Computed values

bare C54-phase TiSi2(001), MoO2Cl2 adsorbed on a full inhibitor layer of 3-hexyne (bound by hexyne → C6H9* + H*; 2.6 per nm²), less one molecule per cell,, simulation cell cross-section 1.57 nm²
functional: r2SCAN+rVV10
remark: the slab has a lower form
closest Cl···Ti contact, Cl of the molecule to Ti of the surface: 2.38 angstrom
closest Mo···Si contact, Mo of the molecule to Si of the surface: 2.46 angstrom
closest O···Si contact, O of the molecule to Si of the surface: 1.70 angstrom
z(Mo, precursor) − z(top heavy atom, undisturbed layer): -1.5 angstrom
Bader net charge of the adsorbate: -2.03 e

TiN(100) (clean surface), TiCl4 adsorbed on a full inhibitor layer of bis(dimethylamino)dimethylsilane (bound by SiMe2(NMe2)2 → SiC4H12N* + C2H6N*; 1.1 per nm²), simulation cell cross-section 1.78 nm²
functional: r2SCAN+rVV10
closest Cl···Ti contact, Cl of the molecule to Ti of the surface: 2.44 angstrom
closest Ti···N contact, Ti of the molecule to N of the surface: 2.10 angstrom
shortest distance from the molecule's Ti to an inhibitor's N: 2.09 angstrom
z(Ti, precursor) − z(top heavy atom, undisturbed layer): -0.7 angstrom
Bader net charge of the adsorbate: -0.83 e